formula & symmetry & theory & result \\
\hline
Ba7H12At2 & P-6 & DFT-r2SCAN & DOS effective mass md* of the conduction band 3.6 m0; conduction-band effective DOS at room temperature 1.7e+20 cm^-3; energy separation between the two lowest conduction bands 0.06 eV; effective mass of holes 1.6 m0; m*_DOS,h 3.4 m0; effective density of states for holes at room temperature 1.6e+20 cm^-3 \\
Nb2Pd9Bi & P4/mmm & DFT-r2SCAN & minimum niobium–palladium bond distance d_min 2.68 Å; nearest-neighbour Pd–Pd distance 2.75 Å; minimum palladium–bismuth bond distance d_min 2.81 Å \\
SrCuP & P63/mmc & DFT-r2SCAN & resistivity × MFP, worst axis 860 ×10⁻¹⁶ Ω m² \\
ScPt6Cu & P4/mmm & DFT-r2SCAN & Cu NQCC (absolute value) 3.35 MHz; max. NQR freq. (Cu) 1.68 MHz \\